First-principles data

Li2BaMg2Ge2 (space group R-3m) by r²SCAN+rVV10 → net magnetic moment μ 0.00 μB per atom
ScMoO2 (space group P2/c) by DFT (r2SCAN) → net magnetic moment μ 0.00 μB per atom